Simulation summary

Task: estimate the DFT-LDA result for yttrium-site hafnium (Hf_Y) (next to 4 Al and 4 Zn) in intermetallic Y4ZnAl3 [P4/mmm, no. 123] (Hf doping level: 6.25%).
Answer: DOS within ~0.4 eV of EF 0.675 states/eV per atom

Q: What does HSEsol give for VMo3S3Te5 [P1, no. 1]?
A: The DOS within ~0.4 eV of EF is 0.229 states/eV per atom.

Task: estimate the r2SCAN meta-GGA result for MnP-type vanadium monosulfide.
Answer: DOS within ~0.4 eV of EF 0.832 states/eV per atom

Q: What does r2SCAN meta-GGA give for arsenic-site tin (Sn_As) in AlIn3N3As [P3m1, no. 156] (sublattice concentration 1/4)?
A: The DOS within ~0.4 eV of EF is 0.110 states/eV per atom.

Task: estimate the WC result for Sc4AsTeSe3 [Cm, no. 8].
Answer: DOS within ~0.4 eV of EF 0.367 states/eV per atom

Q: What does rVV10 give for titanium tritelluride (TiTe3) [P2_1/m, no. 11]?
A: The DOS within ~0.4 eV of EF is 0.417 states/eV per atom.

Q: What does OFR2 give for intermetallic ScHf2Al3 [Imma, no. 74]?
A: The DOS within ~0.4 eV of EF is 0.740 states/eV per atom.

Task: estimate the r2SCAN meta-GGA result for Ru substituting for Co in Mn2Fe5Co [I4/mmm] (1 in 4).
Answer: DOS within ~0.4 eV of EF 0.817 states/eV per atom, spin polarisation near the Fermi level -57.93 %, total magnetic moment per cell 89.67 μ_B and largest local spin magnetic moment μ_spin 3.463 μ_B

Q: What does DFT-LDA give for a neutral Sb interstitial in MgLa2Ni3Sb4 [P-4m2] (30-atom cell)?
A: The DOS within ~0.4 eV of EF is 0.447 states/eV per atom.

Q: What does HSE06 hybrid DFT give for palladium nickel tin germanide (Pd4Ni4SnGe3) [Fmm2, no. 42]?
A: The DOS within ~0.4 eV of EF is 0.173 states/eV per atom and the mixing enthalpy with respect to P21/m PdNiSn and P21/m PdNiGe is 20.48 meV per atom.

Task: estimate the r2SCAN+SOC result for palladium-site gold (Au_Pd) in intermetallic BaPd3Ga2 [P6/mmm, no. 191] (sublattice concentration 1/18).
Answer: DOS within ~0.4 eV of EF 0.351 states/eV per atom

Q: What does r2SCAN meta-GGA give for PdAuSn4 [P4/mmm]?
A: The DOS within ~0.4 eV of EF is 0.394 states/eV per atom.

Q: What does HSE06 hybrid DFT give for iron-site bismuth (Bi_Fe) in iron monoboride (FeB) [Cmcm, no. 63] (sublattice concentration 1/12)?
A: The DOS within ~0.4 eV of EF is 0.224 states/eV per atom, the spin polarisation near the Fermi level is -31.88 %, the total magnetic moment per cell is 30.57 μ_B and the largest local spin magnetic moment μ_spin is 3.087 μ_B.

Task: estimate the r2SCAN meta-GGA result for Hf substituting for Y in YNi5B2 [Immm] (1 in 4).
Answer: DOS within ~0.4 eV of EF 0.504 states/eV per atom

Task: estimate the optB88-vdW result for Sn3AlZn4SrBa [I2_12_12_1, no. 24] (remark: doubtful).
Answer: DOS within ~0.4 eV of EF 0.265 states/eV per atom

Q: What does GGA-PBEsol give for oxygen-site hydrogen (H_O) (site 2 of 2) in barium iridium oxide (Ba2Ir3O9) [I23, no. 197] (sublattice concentration 1/18)?
A: The DOS within ~0.4 eV of EF is 0.481 states/eV per atom.

Task: estimate the HISS result for niobium-site platinum (Pt_Nb) (12-fold site) in niobium selenide (Nb5Se4) [I4/m, no. 87] (Pt doping level: 6.67%).
Answer: DOS within ~0.4 eV of EF 0.372 states/eV per atom

Q: What does HSE06 hybrid DFT give for intermetallic La2IrAgZn [P-1, no. 2]?
A: The DOS within ~0.4 eV of EF is 0.545 states/eV per atom.

Q: What does WC give for a neutral Zn vacancy (site 1 of 2) in Zr5Zn2Sn [Fmmm] (32-atom cell)?
A: The DOS within ~0.4 eV of EF is 1.258 states/eV per atom.

Task: estimate the HSE06 hybrid DFT result for a neutral boron-on-iron antisite defect (B_Fe) in iron aluminum boride (FeAl2B2) [P4/mbm, no. 127] (40 atoms per supercell).
Answer: DOS within ~0.4 eV of EF 0.155 states/eV per atom, spin polarisation near the Fermi level 1.15 %, total magnetic moment per cell 7.167 μ_B and largest local spin magnetic moment μ_spin 1.711 μ_B

Q: What does HISS give for a neutral vacancy on the indium sublattice (V_In) (12-fold site) in intermetallic Rh2In5 [C2/m, no. 12] (28 atoms per supercell)?
A: The DOS within ~0.4 eV of EF is 0.230 states/eV per atom.

Task: estimate the BEEF-vdW result for zirconium lead antimonide (Zr5Pb3Sb) [P6_3/mcm, no. 193].
Answer: DOS within ~0.4 eV of EF 0.530 states/eV per atom

Task: estimate the HISS result for a neutral vacancy on the sulfur sublattice (V_S) in Y6As3TeS2 [C2/m, no. 12] (36 atoms per supercell).
Answer: DOS within ~0.4 eV of EF 0.295 states/eV per atom

Task: estimate the DFT-LDA result for intermetallic Ba2Ir3AgSn4 [C222, no. 21].
Answer: DOS within ~0.4 eV of EF 0.695 states/eV per atom